formula  space group  case  functional  remark  result
amorphous Ga-Zn-O with Ga:Zn = 1:2  -  O atom (bonded to 1 Ga and 3 Zn at 1.86 to 2.12 Å), non-defective cell, melt-quench realization 7  HSE06 on r2SCAN geometries  such values missed their lab check; a learned potential made the glass  ¹⁷O quadrupole coupling constant (C_Q) -2.85 MHz
Ru(0001), with a quarter layer of O in hcp hollows (2×2)  -  band of the antisymmetric deformation of CH3 bonded to Pt (4 modes per cell) at the reacting site after the step Pt(MeCp)Me3 → Pt(MeCp)Me2* + Me*, 1.0 nm² cell  DFT-PBEsol  such values missed their lab check in r2SCAN+rVV10; the product may have lower forms  intensity-weighted band center in the harmonic approximation 1375 cm-1
the reaction MoCl4* → MoCl3* + Cl* on Si-terminated tetragonal MoSi2(112) precovered with 5.6 I per nm²  -  1.24 nm² cell  harmonic transition-state theory on r2SCAN+rVV10//rev-vdW-DF2  the same calculation in rev-vdW-DF2 missed its lab check on clean surfaces' barriers; the surface itself rearranges; the layer rearranges into a higher form than its reference, and a lower one may exist; the barrier may be too high, as the path starts above the reactants' lowest state; the saddle has no imaginary mode on a rigid slab; the search may have missed a lower arrangement of the layer; may be too fast, as any rise to the separated fragments isn't counted  log10 k_fwd (s⁻¹) at 200 °C 3.7; log10 k_fwd (s⁻¹) at 300 °C 5.1; log10 k_fwd (s⁻¹) at 400 °C 6.1
otherwise uncovered (110) surface of InAs  -  reaction In(CH3)2* → InCH3* + CH3* (decomposition of an adsorbed fragment; the group's CH3 moves to a surface In atom that is three or more bonds from its site, and its In atom bonds to a surface In atom that is bonded to its site) at two bonded surface atoms (In-CH3 and As-In(CH3)2), slab model with a 1.57 nm² lateral cell  r2SCAN+rVV10  -  C–In distance for the bond formed in the reaction, in the product 2.19 Å; In-In distance in the product between the atoms that were meant to bond 3.44 Å
amorphous InGaZnO_x (In/Ga/Zn molar ratio 5/1/3)  -  Ga atom (bonded to 5 O; 2.32 Å from the defect) at interstitial H (charge -1; as a hydroxyl; nearest metals Ga at 2.3 Å, Zn at 2.4 Å, In at 2.7 Å, Zn at 2.8 Å and In at 2.9 Å)  HSE06 on r2SCAN geometries  such values missed their lab check; a learned potential made the glass; it may ionize in a larger cell; metals trap two of the electrons, and in HSE06 such forms are almost never as stable as charge +1; includes a lasting rearrangement of the glass  C_Q (e²qQ/h) of ⁷¹Ga -19.5 MHz
bare rutile SnO2(110)  -  ligand transfer O* + TiF4 → O-TiF3* + F*, which hands F to a top Sn atom (originally bonded to 5 O), 1.29 nm² cell  r2SCAN+rVV10  sensitive to the slab's thickness; the saddle may be that of another motion  r(F-Sn) at the TS, bond formed 1.93 Å; r(Ti-O) at the TS, bond formed 1.83 Å; r(Ti-F) at the TS, bond broken 3.60 Å; lower limit of the imaginary vibrational frequency at the transition state 24 cm-1
reaction Hf(cyclo[C(CH2)CHCHCHCH])(CH3O)(MeCp)(CH3)* → Hf(CH3O)(MeCp)(CH3)* + cyclo[C(CH2)CHCHCHCH]* on Hf/N-terminated HfN(100)  -  -  harmonic transition-state theory on RPBE//rev-vdW-DF2  an adsorbate's ring lies on the surface, and has nearly left its metal; the saddle has no imaginary mode on a rigid slab  log10 k_fwd (s⁻¹) at 200 °C 11.0; log10 k_fwd (s⁻¹) at 300 °C 11.4; log10 k_fwd (s⁻¹) at 400 °C 11.7
H transfer to the surface (W(CH₃)₆* → W(CH₂)(CH₃)₅* + H*) on the Si-terminated (112) slab of tetragonal WSi₂ with a preadsorbed I layer of 4.8 atoms nm⁻²  -  slab area 1.24 × 10⁻¹⁴ cm² per cell  rev-vdW-DF2  this method missed its lab check on clean surfaces' barriers; the surface itself rearranges; the layer rearranges into a higher form than its reference, and a lower one may exist; a lower path, on which other bonds change too, may exist; only an estimate, as no saddle converged  barrier height from the adsorbed reactant to the transition state 2.56 eV; transition-state energy referenced to the vapor-phase reactant 2.19 eV
pseudomorphic Os on bare cubic TaN(100)  -  -  rev-vdW-DF2  the same calculation in r2SCAN+rVV10 missed its lab check on wetting; includes a change of the substrate itself; a soft, vacancy-free slab, unlike the real crystal  ΔE per atom for adding monolayer 3 from unstrained bulk metal 0.57 eV
4H-SiC  -  vanadium substitutional on silicon neighboring a carbon interstitial, 4H polytype, charge +1, spin 1, on the quasi-cubic site of Si, about C3v symmetry, nucleus: V with 5 C at 1.75 to 2.24 Å and 3 Si at 2.58 Å, part of the defect and with the most spin  DD-PBE0 on HSE06 geometries  the ground state is unsure  site spin magnetisation (Voronoi-cell integration) 0.898 electrons
ordered Hf₀.₅Zr₀.₅O₂  Pc  silicon substitutional on hafnium, M_tot = 1 μ_B at q = +1, M_tot = 0 μ_B at q = 0  DFT-r2SCAN  it has rearranged away from the named sites; such energies were too low in their lab check  vertical emission energy for radiative electron capture at charge state +1 2.69 eV
SiO2 on the polar faces of 4H-SiC (model 4)  -  C atom (bonded to 1 H at 1.08 Å and 3 C at 1.64 to 1.65 Å; 0.9 Å from the defect's centre; 0.9 Å into the 4H-SiC from the interface at the Si face (0001) of 4H-SiC) at a regular C-C bond with added F (charge -1; 0.2 Å into the 4H-SiC from the interface at the Si face (0001) of 4H-SiC) in a stack  HSE06 ΔSCF  atoms' shifts narrowly missed their lab check; one small model of the interface; the passivant doesn't stay bonded at the defect  C 1s core-level shift relative to the same atom in the defect-free structure -0.61 eV
stepwise complex formation equilibrium [GeF₂(H₂O)] + F⁻ ⇌ [GeF₃]⁻ + H₂O in aqueous medium  -  -  r2SCAN-D4/SMD//B3LYP-D4 with no outer waters  the same calculation in ωB97M-V/SMD missed its lab check; the method's mean absolute error on like measurements is 10.1 log units  log10 of the stability constant at 25 °C 20.8
one Zr adatom at the A step of Co(0001), the step with a square microfacet  -  -  transition-state theory on RPBE  the same calculation in r2SCAN+rVV10 missed its lab check on barriers; only a scale, as the barrier is under 3 kT  single-path hop rate of a step-attached adatom along the step foot at 400 °C 8.3e+10 s⁻¹
amorphous InGaZnO_x (In/Ga/Zn molar ratio 1/4/1)  -  O atom (bonded to 1 In and 2 Ga at 1.84 to 2.14 Å), non-defective cell, melt-quench realization 8  DFT-r2SCAN  such values missed their lab check; a learned potential made the glass  ¹⁷O quadrupole coupling constant (C_Q) 5.29 MHz; quadrupole asymmetry parameter η 0.33
reaction Al(CH3)2Cl* → Al(CH3)2* + Cl* on Al-terminated γ-TiAl(110) precovered with 17.5 Al per nm²  -  slab area 1.37 × 10⁻¹⁴ cm² per cell  r2SCAN+rVV10//rev-vdW-DF2  the same calculation in rev-vdW-DF2 missed its lab check on clean surfaces' barriers; the slab's lower magnetic state isn't used  transition-state energy referenced to the vapor-phase reactant -0.81 eV; difference in gas-referenced transition-state energy between the covered and clean surfaces (covered − clean) 0.43 eV
one Se atom on free-standing graphene bearing a 21.8° tilt boundary built from pentagons and heptagons  -  -  rev-vdW-DF2 on r2SCAN+rVV10 geometries  r2SCAN+rVV10 missed the one such barrier measured; bonds of the sheet break open; partly strain, at r2SCAN+rVV10's lattice constant  energy of the membrane-crossing transition state relative to the separated atom and sheet 5.53 eV
2H-WSe₂ (P63/mmc) with 6.25% of the Se atoms replaced by Sb (2.0×10²¹ cm⁻³)  -  layered bulk crystal, periodic neutral dopants, pristine r2SCAN+rVV10 cell, no SOC  TASK on r2SCAN+rVV10 geometries  not checked against measurements  energy of the conduction valley at 0.25 of the way from K to H relative to the band edge in the undoped host 0.096 eV; change on doping in the energy of the conduction valley at 0.25 of the way from K to H relative to the band edge 0.069 eV; depth of the K hole valley below the top of the valence band in the undoped host 0.222 eV
wurtzite-type ZnO with cadmium substituted on 25% of the cation sites  -  (0001) film, in-plane biaxial strain 0%, a single quasi-random Zn₃₆Cd₁₂O₄₈ configuration  r2SCAN+rVV10  the same calculation in HSE06 missed its lab check  calculated E_g (counting any defect levels) 0.76 eV
antipolar o-Hf₀.₅Zr₀.₅O₂ (Pbca) with 3.12% Ba cation substitution compensated by 1.56% vacancies on the O sublattice  -  coherent with the (001) plane of the polar phase at -1% biaxial strain, in its own most stable orientation, one SQS supercell (Zr₁₆Hf₁₅BaO₆₃)  DFT-r2SCAN  not checked against measurements  ΔE vs. polar Pca21 film -19.7 meV per formula unit
zinc-blende BN  -  beryllium–vacancy complex (Be_{B}–V_{N}), charge 0, atom: Be with 3 N at 1.63 Å, part of the defect  HSE06 ΔSCF on r2SCAN geometries  such values missed their lab check, which had only other elements  Be 1s BE shift referenced to the beryllium-on-boron defect with charge -1 1.42 eV
2H-AlN  -  oxygen–vacancy complex (O_{N}–V_{N}), charge -1, Cs symmetry, atom: the defect's O, with 3 Al as neighbours  RPBE at r2SCAN's lattice  -  largest wavenumber from the one-atom partial Hessian (rest of the lattice frozen) 588 cm-1
subsurface interstitial O under the Si-terminated TaSi2(10-12) surface  -  the most weakly bound atom of an adsorbed layer of 9.8 O atoms/nm² (10 per cell), with the others left on the surface, most stable site up to 2.15 Å deep  RPBE on rescaled rev-vdW-DF2 geometries  the same calculation in rev-vdW-DF2 missed its lab check on pure metals; reference state: metastable, as a structure with one of the layer's atoms under the surface lies lower  energy relative to the O adatom -0.14 eV
layer of atomically adsorbed N on the Al-terminated Al₃Ta(110) face  -  4.3 nitrogen atoms per square nanometer  r2SCAN+rVV10 on rescaled rev-vdW-DF2 geometries  the same calculation in rev-vdW-DF2 missed its lab check on pure metals  average adsorption energy per N atom relative to NH₃(g) − 3/2 H₂(g), negative if exothermic 0.19 eV
amorphous In-Ga-O with In:Ga = 1:2  -  Ga atom (bonded to 4 O; to 5 O without the defect; 2.84 Å from the defect) at interstitial H (charge -1; as a hydroxyl; nearest metals Ga at 2.4 Å, In at 2.6 Å, Ga at 2.7 Å, Ga at 2.8 Å and Ga at 3.1 Å)  HSE06 on r2SCAN geometries  such values missed their lab check; a learned potential made the glass; metals trap two of the electrons, and in HSE06 such forms are almost never as stable as charge +1; includes a lasting rearrangement of the glass  C_Q (e²qQ/h) of ⁷¹Ga 23.5 MHz
alpha-cristobalite SiO₂ (101) surface carrying 4.9 × 10¹⁴ single silanols/cm²  -  band of the rock of CH3 bonded to C (the lower in wavenumber of 2 such; one mode per cell) at the reacting site after the step O-H* + Hf(MeCp)2Me(OMe) → O-Hf(MeCp)Me(OMe)* + MeCpH, computational cell 1.6 nm² in area  DFT-PBEsol  not checked against measurements; the product may have lower forms; rough, from few k-points  in-plane IR intensity per cell (x + y) 0.5 km/mol
V_O near an interface of Hf₀.₅Zr₀.₅O₂/SiO₂/Si(001)  -  depth 1.3 Å in a-SiO₂ from interface 4, the lower face of Si(001), with 2 Si nearest neighbours  HISS  one site in one model; a metastable level in HSE06; the same calculation in HSE06 missed its lab check  defect level (+2/+1) above E_V of silicon 0.28 eV
amorphous InGaZnO_x (In/Ga/Zn molar ratio 2/1/2)  -  O atom (neighbours Zn at 1.93 Å (which has 4 O), In at 2.04 Å (5 O), In at 2.20 Å (6 O)), defect-free quenched configuration #6, spectral broadening 1 eV, measured ZnO peak used as the energy calibration standard  r2SCAN with half a core hole  not checked against measurements; a learned potential made the glass  peak absorption cross section at the oxygen K edge (1st peak out of 4) 1.00 Mb; O K-edge XAS peak cross-section (peak 2 of 4) 0.67 Mb; O K-edge NEXAFS cross section at the 3rd of 4 maxima 0.50 Mb; O K-edge XAS peak cross-section (peak 4 of 4) 0.48 Mb
gaseous Rh(acac)2  -  name: bis(acetylacetonato)rhodium  binary-encounter-Bethe (BEB) theory on G0W0 levels//ωB97X-D3(BJ)  not checked against measurements  maximum total electron ionization cross section σ_max 39.3 Å²; peak position of the electron-impact ionization cross section 78 eV
clean TiO₂ anatase (101)  -  ordered monolayer of C6H6O (R-OH → RO* + H*, R = phenyl, H* on a surface anion), grafting density 3.45 molecules/nm², 2 per simulation cell  rev-vdW-DF2  this kind of calculation missed its lab check  molecular layer thickness, taken as the vertical distance from the uncoated surface's top atom to the layer's top atom, H not counted 4.4 Å
ZrSiO4  I41/amd  F on O's site next to a vacancy of O, in its lowest form at each charge  DFT-r2SCAN  not checked against measurements  Ω_rel for q = +3 with E_F at the valence-band maximum 5.1 Å3; relaxation volume at charge +3, Fermi level at the bottom of the conduction band 18.4 Å3; strain derivative of the defect formation energy, dE_f/dε, for biaxial tension in the (001) plane, q = +3, E_F at the VBM -103 meV/%; lowest slope of formation energy vs. tensile strain among defect orientations, uniaxial stress along [100], charge +3, Fermi level at the valence band maximum -84 meV/%; strain coefficient of the formation energy (tension positive) for uniaxial loading along [100] with free lateral relaxation, most positive over orientations, charge +3, Fermi level at E_V -14 meV/%
decomposition of AlCl₃* to AlCl₂* + Cl* over Al/Co-terminated CoAl(110) in the presence of coadsorbed CO (6.6 nm⁻²)  -  slab area 0.91 × 10⁻¹⁴ cm² per cell  r2SCAN+rVV10//rev-vdW-DF2  the same calculation in rev-vdW-DF2 missed its lab check on clean surfaces' barriers; the layer rearranges into a higher form than its reference, and a lower one may exist; the saddle has no imaginary mode on a rigid slab; the slab's lower magnetic state isn't used  barrier height from the adsorbed reactant to the transition state 1.24 eV